BN (space group F-43m), S on N's site next to interstitial H, charge 0, C3v symmetry | RPBE at r2SCAN's lattice | H–B bond length at the defect: 1.154 Å